Computed values

| Formula | Space group | Case | Method | Remark | Result |
|---|---|---|---|---|---|
| Ti | P63/mmc | Pd on Ti's site at the I2 stacking fault on (0001) | DFT-r2SCAN | this method probably overstates the magnetism | magnetic moment of Pd at the site nearest the fault plane 0.01 Bohr magnetons |
| RuAl | Pm-3m | Pd on Al's site at the top of the slip by [001] on (110) | DFT-r2SCAN | this method probably overstates the magnetism | magnetic moment of Pd at the site nearest the fault plane 0.05 Bohr magnetons; m_Pd away from the fault (bulk-like site) 0.00 Bohr magnetons |